## Fe₇Ni (space group Fm-3m)
OFR2 results
remark: not the ground state
total magnetic moment per atom: 2.4 μ_B/atom

## CaInAlSe₄ (space group I-4), +2% (100) biaxial strain
HSE06 results
cell length c: 9.692 Å
density: 3.858 g cm⁻³
mean nearest-neighbour (NN) spacing: 2.491 Å
shortest In–neighbor distance in the first coordination shell: 2.591 Å
first-shell In bond distance (max.): 2.598 Å
lattice strain perpendicular to the (100) planes: -1.574 %

## Na₂HgSnCl₆ (space group R3)
PET-OMat-S (machine-learned potential) results
cell volume per atom: 28 Å³ per atom

## Mg2GdPt9 (space group R-3m), on the lattice of Mg2GdNi9
PBEsol results
density of states N(E) averaged over approximately E_F ± 0.4 eV: 0.493 states/eV per atom
spin polarisation near the Fermi level: -1.40 %
maximum site-projected spin moment: 6.734 μB

## Nd2MnIr2 (space group C2/m)
PBEsol results
density: 12.13 g cm⁻³
mean nearest-neighbour (NN) spacing: 2.681 Å
unit-cell parameter a: 6.984 Å
b-axis lattice constant: 8.524 Å
cell length c: 6.980 Å
cell angle beta (conventional cell): 106.4 °

## Pb₅CdSeTe₅ (space group P3m1), -1.6% (0001) biaxial strain
SCAN+rVV10 results
theoretical VBM–CBM gap: 0.5 eV

## AsSe₂ (space group P-3m1)
HSE06 results
remark: doubtful
mean Fermi velocity ⟨v_F⟩: 8.706 10⁵ m/s

## Mn₅Ir (space group Cmmm)
optB86b-vdW results
total magnetic moment per atom: 0.0 μ_B/atom

## NaLaZr2O6 (space group R3), -0.75% uniaxial strain along [1-100]
PBEsol results
electron band mass: 1.57 m₀

## CaCu₄In₂Sn (space group R-3m)
PBEsol results
density: 7.053 g cm⁻³
mean nearest-neighbour (NN) spacing: 2.646 Å
unit-cell parameter a: 4.386 Å
cell length c: 27.25 Å
mean radius of the first coordination shell around the copper site: 2.977 Å

## Ag₃TlGa₂Se₆ (space group C2/m)
vdW-DF results
remark: doubtful: it includes the strain energy of another functional's geometry
ΔH_f: -0.2 eV atom⁻¹

## Hg₂ZnSb₂ (space group P3m1)
r²SCAN results
cell volume per atom: 26 Å³ per atom